Simulation summary

crystal & case & theory & remark & result \\
\hline
Ti(OH)$_3$-OTi(OH)$_3$ + NH$_2$OH(aq) (Ti–O cleavage, attack via the etchant's O, TiO$_2$ cluster model) & 3 further explicit waters, etchant at 1 mol/L, a path on which the metal first binds the new group & ωB97M-V/C-PCM//B3LYP-D4 & this method missed its lab check; the metal has fewer neighbors than in many solids, so may react far more easily than its film; the metal may hold too few waters; ωB97M-V's barriers on metals are below measured ones; forms with a further bridge, which can be much lower, were left out & Δ‡G at 25 °C (greatest increase from the reactants or any preceding local minimum) 52.8 kJ/mol; log10 of the per-bond transition state theory rate in s⁻¹ at 25 °C in 1 M etchant 3.5 \\
aqueous cleavage of the Si-O bond of Si(OH)2-O in the ring Si(OH)2O(SiH2O)4 (a cluster model of SiO2) by HF with H3PO4 & 3 further explicit waters, etchant at 1 mol/L, its parts already together, associative path & r2SCAN-D4/SMD//B3LYP-D4 & this method missed its lab check & Δ‡G at 25 °C (greatest increase from the reactants or any preceding local minimum) 36.5 kJ/mol; common logarithm of the transition-state theory (TST) rate per bond per second with 1 molar pre-associated etchant at 25 °C 6.4 \\
Si-N bond breaking in silicon nitride (modeled by the cluster Si(NHSiH$_3$)(OH)$_2$-NHSiH$_3$) by an aqueous etchant of HF plus H$_3$PO$_4$ & 3 further explicit waters, etchant at 1 mol/L, its parts already together, associative path & r2SCAN-D4/SMD//B3LYP-D4 & this method missed its lab check; ωB97M-V's Si-N barriers are far below those from measured etch rates & Δ‡G at 25 °C (greatest increase from the reactants or any preceding local minimum) 29.9 kJ/mol; common logarithm of the transition-state theory (TST) rate per bond per second with 1 molar pre-associated etchant at 25 °C 7.6 \\
Al(OH)$_2$(H$_2$O)-OSi(OH)$_3$ + H$_2$PO$_4$⁻ reaction in water (Al–O bond breaking, Al silicate cluster model) & 3 further explicit waters, etchant at 1 mol/L, an alternative to the lowest path found, a path on which the metal first binds the new group & ωB97M-V/C-PCM//B3LYP-D4 & this method missed its lab check; the metal has fewer neighbors than in many solids, so may react far more easily than its film; the metal may hold too few waters; ωB97M-V's barriers on metals are below measured ones; forms with a further bridge, which can be much lower, were left out & Δ‡G at 25 °C (greatest increase from the reactants or any preceding local minimum) 56.0 kJ/mol \\
Si–Cl bond cleavage by F⁻ in Si(SiH$_3$)$_3$–Cl (a cluster model of halogen-etched silicon) in aqueous solution & 2 further explicit waters, etchant at 1 mol/L, associative path & LC-ωPBE-D3(BJ)/SMD//B3LYP-D4 & this method missed its lab check; rough, as its top isn't a saddle & Δ‡G at 25 °C (greatest increase from the reactants or any preceding local minimum) 30.4 kJ/mol; log10 of the per-bond transition state theory rate in s⁻¹ at 25 °C in 1 M etchant 7.5 \\
the aqueous cleavage of the Si-O bond of Si(OH)3-OH by acid hydrolysis with H3O⁺ & 4 further explicit waters, etchant at 1 mol/L, associative path & ωB97M-V/C-PCM//B3LYP-D4 & this method missed its lab check; probably too high, as the hydronium must stay beside the bond & Δ‡G at 25 °C (greatest increase from the reactants or any preceding local minimum) 71.9 kJ/mol; log10 of the per-bond transition state theory rate in s⁻¹ at 25 °C in 1 M etchant 0.2 \\
aqueous reaction of HF with B(OH)$_2$-OSi(OH)$_3$ (a model cluster for borosilicate glass) that breaks the B–O bond & 4 further explicit waters, etchant at 1 mol/L, associative path & r2SCAN-D4/SMD//B3LYP-D4 & this method missed its lab check & Δ‡G at 25 °C (greatest increase from the reactants or any preceding local minimum) 38.7 kJ/mol; log10 of the per-bond transition state theory rate in s⁻¹ at 25 °C in 1 M etchant 6.0 \\
the aqueous cleavage of the Si-N bond of Si(OH)3-NHSi(OH)3 (a cluster model of silicon nitride) by water & 3 further explicit waters, in pure water, an alternative to the lowest path found, associative path & r2SCAN-D4/SMD//B3LYP-D4 & this method missed its lab check; ωB97M-V's Si-N barriers are far below those from measured etch rates & Δ‡G at 25 °C (greatest increase from the reactants or any preceding local minimum) 62.8 kJ/mol \\
the aqueous cleavage of the Si-O bond of SiH-O at a corner of the cage Si4O6, whose other corners bear H (a cluster model of hydrogen silsesquioxane) by F⁻ & 3 further explicit waters, etchant at 1 mol/L, associative path & ωB97M-V/SMD//B3LYP-D4 & this method missed its lab check; rough, as its top isn't a saddle & Δ‡G at 25 °C (greatest increase from the reactants or any preceding local minimum) 38.7 kJ/mol; log10 of the per-bond transition state theory rate in s⁻¹ at 25 °C in 1 M etchant 6.0; per-bond log_10(k$_{TST}$/L mol⁻¹ s⁻¹) at 25 °C in the dilute limit 6.0 \\
the aqueous cleavage of the Si-Si bond of SiH(SiH3)(OH)-SiH3 (a cluster model of silicon) by F⁻ with NH4⁺ & 3 further explicit waters, etchant at 1 mol/L, its parts already together, associative path & ωB97M-V/SMD//B3LYP-D4 & this method missed its lab check & Δ‡G at 25 °C (greatest increase from the reactants or any preceding local minimum) 59.5 kJ/mol; common logarithm of the transition-state theory (TST) rate per bond per second with 1 molar pre-associated etchant at 25 °C 2.4 \\
Si-N bond breaking in silicon nitride (modeled by the cluster Si(NH$_2$)$_2$(OH)-NH$_2$) by an aqueous etchant of HF plus H$_3$PO$_4$ & 3 further explicit waters, etchant at 1 mol/L, its parts already together, an alternative to the lowest path found, associative path & LC-ωPBE-D3(BJ)/SMD//B3LYP-D4 & this method missed its lab check; ωB97M-V's Si-N barriers are far below those from measured etch rates & Δ‡G at 25 °C (greatest increase from the reactants or any preceding local minimum) 42.2 kJ/mol \\
cleavage by aqueous HF of the Si–N bond of Si(OH)$_2$-NH in cyclic Si(OH)$_2$NH(SiH$_2$NH), a cluster model for silicon nitride & 3 further explicit waters, etchant at 1 mol/L, direct path with no adduct & PBE0-D3(BJ)/SMD//B3LYP-D4 & this method missed its lab check; ωB97M-V's Si-N barriers are far below those from measured etch rates & Δ‡G at 25 °C (greatest increase from the reactants or any preceding local minimum) 27.6 kJ/mol; log10 of the per-bond transition state theory rate in s⁻¹ at 25 °C in 1 M etchant 8.0 \\
H$_2$PO$_4$⁻ attack on cluster-modeled low-k organosilicate (Si(CH$_3$)$_2$(OH)-OSiH$_3$) in water with Si-O bond rupture & 3 further explicit waters, etchant at 1 mol/L, associative path & ωB97M-V/SMD//B3LYP-D4 & this method missed its lab check & Δ‡G at 25 °C (greatest increase from the reactants or any preceding local minimum) 98.8 kJ/mol; log10 of the per-bond transition state theory rate in s⁻¹ at 25 °C in 1 M etchant -4.5; per-bond log_10(k$_{TST}$/L mol⁻¹ s⁻¹) at 25 °C in the dilute limit -4.5 \\
aqueous cleavage of the Si-Si bond of SiF3-SiH2CH3 (a cluster model of carbon-doped silicon) by water & 3 further explicit waters, in pure water, associative path & ωB97M-V/C-PCM//B3LYP-D4 & this method missed its lab check; a lower path may exist & Δ‡G at 25 °C (greatest increase from the reactants or any preceding local minimum) 138.5 kJ/mol; log10 of the per-bond transition state theory rate in s⁻¹ at 25 °C in pure H2O -11.5 \\
F⁻ attack on Si(SiH$_3$)$_3$–H (molecular model of silicon) in water with rupture of the Si–H bond & 4 further explicit waters, etchant at 1 mol/L, associative path & PBE0-D3(BJ)/SMD//B3LYP-D4 & this method missed its lab check & Δ‡G at 25 °C (greatest increase from the reactants or any preceding local minimum) 121.8 kJ/mol; log10 of the per-bond transition state theory rate in s⁻¹ at 25 °C in 1 M etchant -8.5 \\
HCl-assisted H$_2$O$_2$ oxidation of the Si–H bond in SiH$_2$(SiH$_3$)-H in water (Si cluster model) & 3 further explicit waters, etchant at 1 mol/L, its parts already together, one-step oxidation & ωB97M-V/C-PCM//B3LYP-D4 & this method missed its lab check; probably too high, as this functional overestimates saddles with a long O-O bond & Δ‡G at 25 °C (greatest increase from the reactants or any preceding local minimum) 143.4 kJ/mol; common logarithm of the transition-state theory (TST) rate per bond per second with 1 molar pre-associated etchant at 25 °C -12.3 \\
aqueous oxidation of the Si-Si bond of SiH(OSiH3)(SiH3)-SiH3 (a cluster model of silicon's native oxide) by H2SO5 & 3 further explicit waters, etchant at 1 mol/L, its parts already together, multistep oxidation & PBE0-D3(BJ)/SMD//B3LYP-D4 & this method missed its lab check & Δ‡G at 25 °C (greatest increase from the reactants or any preceding local minimum) 103.6 kJ/mol; common logarithm of the transition-state theory (TST) rate per bond per second with 1 molar pre-associated etchant at 25 °C -5.4 \\
the aqueous cleavage of the Si-Si bond of Si(OH)3-SiH(SiH3)2 (a cluster model of silicon) by HF2⁻ & 3 further explicit waters, etchant at 1 mol/L, associative path & LC-ωPBE-D3(BJ)/SMD//B3LYP-D4 & this method missed its lab check & Δ‡G at 25 °C (greatest increase from the reactants or any preceding local minimum) 68.1 kJ/mol; log10 of the per-bond transition state theory rate in s⁻¹ at 25 °C in 1 M etchant 0.9 \\
the aqueous cleavage of the Si-Si bond of SiH2(SiH3)-SiH3 (a cluster model of silicon) by HF2⁻ & no further explicit waters, etchant at 1 mol/L, associative path & PBE0-D3(BJ)/SMD//B3LYP-D4 & this method missed its lab check; with so few waters the barrier may be far off & Δ‡G at 25 °C (greatest increase from the reactants or any preceding local minimum) 83.4 kJ/mol; log10 of the per-bond transition state theory rate in s⁻¹ at 25 °C in 1 M etchant -1.8 \\
Si–N bond cleavage by H$_3$PO$_4$ together with H$_3$O⁺ in the silicon nitride cluster model Si(NHSiH$_3$)F$_2$-NHSiH$_3$ in aqueous solution & 3 further explicit waters, etchant at 1 mol/L, its parts already together, associative path & ωB97M-V/C-PCM//B3LYP-D4 & this method missed its lab check; ωB97M-V's Si-N barriers are far below those from measured etch rates & Δ‡G at 25 °C (greatest increase from the reactants or any preceding local minimum) 52.4 kJ/mol; common logarithm of the transition-state theory (TST) rate per bond per second with 1 molar pre-associated etchant at 25 °C 3.6 \\
Si-Si bond scission by OH⁻(aq) in Si(OSiH$_3$)(SiH$_3$)$_2$-SiH$_3$ (a molecular model of Si under native oxide) & 3 further explicit waters, etchant at 1 mol/L, associative path & PBE0-D3(BJ)/SMD//B3LYP-D4 & this method missed its lab check & Δ‡G at 25 °C (greatest increase from the reactants or any preceding local minimum) 36.2 kJ/mol; log10 of the per-bond transition state theory rate in s⁻¹ at 25 °C in 1 M etchant 6.4 \\
aqueous H$_2$O$_2$/HCl oxidation of the edge SiH$_2$-Si bond on an H-terminated Si10 cage representing Si(100) & 3 further explicit waters, etchant at 1 mol/L, its parts already together, one-step oxidation & ωB97M-V/SMD//B3LYP-D4 & this method missed its lab check & Δ‡G at 25 °C (greatest increase from the reactants or any preceding local minimum) 130.4 kJ/mol; common logarithm of the transition-state theory (TST) rate per bond per second with 1 molar pre-associated etchant at 25 °C -10.0 \\
F⁻-induced Si–O bond scission in the SiO$_2$ model cluster Si(OSiH$_3$)F$_2$-OSiH$_3$ in water & 2 further explicit waters, etchant at 1 mol/L, associative path & LC-ωPBE-D3(BJ)/SMD//B3LYP-D4 & this method missed its lab check & Δ‡G at 25 °C (greatest increase from the reactants or any preceding local minimum) 59.7 kJ/mol; log10 of the per-bond transition state theory rate in s⁻¹ at 25 °C in 1 M etchant 2.3 \\
Si-H bond oxidation of SiH$_3$-H by H$_2$O$_2$ together with F⁻ in water & 3 further explicit waters, etchant at 1 mol/L, its parts already together, multistep oxidation & ωB97M-V/C-PCM//B3LYP-D4 & this method missed its lab check & Δ‡G at 25 °C (greatest increase from the reactants or any preceding local minimum) 118.1 kJ/mol; common logarithm of the transition-state theory (TST) rate per bond per second with 1 molar pre-associated etchant at 25 °C -7.9 \\